Simulation summary

- alpha-quartz SiO$_{2}$, (Na$_{i}$ + Al$_{Si}$) complex, in its lowest form at each charge: hybrid DFT (HSE06) (remark: not checked against measurements) change in formation energy at a hydrostatic volume change of -1.5% (charge 0) 81 meV, change in formation energy at a hydrostatic volume change of +1.5% (charge 0) -76 meV, change in formation energy at -2% biaxial strain in the (001) plane (charge 0) 260 meV, change in formation energy at +2% biaxial strain in the (001) plane (charge 0) -227 meV, change in formation energy at -1% strain under uniaxial stress along [100] in the most favourable orientation (charge 0) 49 meV, change in formation energy at +1% strain under uniaxial stress along [100] in the most favourable orientation (charge 0) -82 meV
- AlN (aluminum nitride), (Mg$_{Al}$ + C$_{N}$) complex, in its lowest form at each charge: hybrid DFT (HSE06) (remark: the spin is unsure; not checked against measurements) change in formation energy at a hydrostatic volume change of -1.5% (charge 0) 173 meV, change in formation energy at a hydrostatic volume change of +1.5% (charge 0) -172 meV, change in formation energy at -2% biaxial strain in the (001) plane (charge 0) 460 meV, change in formation energy at +2% biaxial strain in the (001) plane (charge 0) -483 meV, change in formation energy at -1% strain under uniaxial stress along [100] in the most favourable orientation (charge 0) 35 meV, change in formation energy at +1% strain under uniaxial stress along [100] in the most favourable orientation (charge 0) -122 meV
- bixbyite In2O3 (Ia-3), Al on In's site next to Si on In's site, in its lowest form at each charge: hybrid DFT (HSE06) (remark: not checked against measurements) change in formation energy at a hydrostatic volume change of -1.5% (charge +1, Fermi level at the valence band top) -298 meV, change in formation energy at a hydrostatic volume change of +1.5% (charge +1, Fermi level at the valence band top) 273 meV, change in formation energy at -2% biaxial strain in the (001) plane in the most favourable orientation (charge +1, Fermi level at the valence band top) -562 meV, change in formation energy at +2% biaxial strain in the (001) plane in the most favourable orientation (charge +1, Fermi level at the valence band top) 240 meV, change in formation energy at -1% strain under uniaxial stress along [110] in the most favourable orientation (charge +1, Fermi level at the valence band top) -135 meV, change in formation energy at +1% strain under uniaxial stress along [110] in the most favourable orientation (charge +1, Fermi level at the valence band top) -19 meV
- Al, S$_{Al}$: DFT (PBEsol) (remark: this method missed its lab check) change in formation energy at a hydrostatic volume change of -1.5% 31 meV, change in formation energy at a hydrostatic volume change of +1.5% -36 meV, change in formation energy at -2% biaxial strain in the (111) plane in the most favourable orientation 31 meV, change in formation energy at +2% biaxial strain in the (111) plane in the most favourable orientation -103 meV, change in formation energy at -1% strain under uniaxial stress along [100] in the most favourable orientation 6 meV, change in formation energy at +1% strain under uniaxial stress along [100] in the most favourable orientation -6 meV